Σ11 (110)/(-7 -7 12)[1-10] asymmetric tilt grain boundary in bcc Mo; DFT-r2SCAN; shortest Mo-Mo distance 2.40 Å